{"formula": "LuOI", "sg": "P4/nmm", "xc": "r²SCAN", "E_form [eV/atom]": -2.91}
{"formula": "CuCl2", "sg": "C2/m", "xc": "PBE", "E_form [eV/atom]": -0.56, "experiment": "CuCl2 (crII): formation enthalpy = -218 kJ/mol (298.15 K)"}
{"formula": "perovskite MgCoH3", "xc": "PBE", "E_form [eV/atom]": -0.18}
{"formula": "Mn2Co4InSb", "sg": "P4/mmm", "xc": "PBE", "E_form [eV/atom]": -0.02}
{"formula": "La2InSe4Br", "sg": "C2/m", "xc": "r2SCAN+rVV10", "E_form [eV/atom]": -1.78}
{"formula": "TaIrSn", "sg": "F-43m", "xc": "HSE06", "E_form [eV/atom]": -0.72}
{"formula": "TlBa2SbO6", "sg": "R-3", "xc": "r²SCAN", "E_form [eV/atom]": -2.11}
{"formula": "CuFeSe2", "sg": "P-42m", "xc": "r²SCAN", "E_form [eV/atom]": -0.39}
{"formula": "LiTi2V2O6", "sg": "C2/m", "xc": "HSE06", "E_form [eV/atom]": -2.81}
{"formula": "Y4Zr3O12", "sg": "P-1", "xc": "HSE06", "E_form [eV/atom]": -3.70}
{"formula": "FeCo3AlSi", "sg": "Immm", "xc": "r²SCAN", "E_form [eV/atom]": -0.46}
{"formula": "K2TiTe3", "sg": "Cmc21", "xc": "PBE", "E_form [eV/atom]": -0.90}
{"formula": "RbSnBr2F", "sg": "Cm", "xc": "HSE06", "E_form [eV/atom]": -1.68}
{"formula": "CeRuSi", "sg": "P4/nmm", "xc": "PBE", "E_form [eV/atom]": -0.75}
{"formula": "CoSiAs2O6", "sg": "Ima2", "xc": "r2SCAN+U", "E_form [eV/atom]": -1.82}
{"formula": "TlCuHgTe2", "sg": "Pnma", "xc": "r2SCAN+rVV10", "E_form [eV/atom]": -0.15}
{"formula": "TiPdSn", "sg": "P63/mmc", "xc": "r²SCAN", "E_form [eV/atom]": -0.54}
{"formula": "Ti2WOs3Si3", "sg": "Cm", "xc": "PBE", "E_form [eV/atom]": -0.55}
{"formula": "FeVF8", "sg": "C2/m", "xc": "r2SCAN+U", "E_form [eV/atom]": -2.72}
{"formula": "Sc2TiB5C", "sg": "Amm2", "xc": "r2SCAN+rVV10", "E_form [eV/atom]": -0.92}
{"formula": "CuTa3S6", "sg": "Cm", "xc": "r²SCAN", "E_form [eV/atom]": -1.12}
{"formula": "CrBr3", "sg": "Pm-3m", "xc": "r2SCAN+U", "E_form [eV/atom]": -0.60, "experiment": "CrBr3 (R-3): formation enthalpy = -427 kJ/mol (298 K)"}
{"formula": "BaSb2O6", "sg": "P-31m", "xc": "r2SCANh", "E_form [eV/atom]": -2.08}
{"formula": "MoTeS", "sg": "I-4m2", "xc": "r2SCAN+D4", "E_form [eV/atom]": -0.61}
{"formula": "Cs2S", "sg": "Pnma", "xc": "PBE", "E_form [eV/atom]": -1.00, "experiment": "formation enthalpy = -359.8 kJ/mol (single crystal, 298 K)"}
{"formula": "YInTe2", "sg": "R-3m", "xc": "r²SCAN", "E_form [eV/atom]": -1.16}
{"formula": "NaCaLuF6", "sg": "P3", "xc": "HSE06", "E_form [eV/atom]": -3.89}
{"formula": "AgHgOBr", "sg": "Pmma", "xc": "r2SCAN+rVV10", "E_form [eV/atom]": -0.38}
{"formula": "Ta3NbOs4Ga2", "sg": "R-3m", "xc": "r²SCAN", "E_form [eV/atom]": -0.35}
{"formula": "Gd5Ga3", "sg": "I4/mcm", "xc": "r²SCAN", "E_form [eV/atom]": -0.54}
{"formula": "Li3Mg5PbSb3", "sg": "R3m", "xc": "r2SCAN+rVV10", "E_form [eV/atom]": -0.54}
{"formula": "LaY2GaO6", "sg": "Cc", "xc": "r²SCAN", "E_form [eV/atom]": -3.40}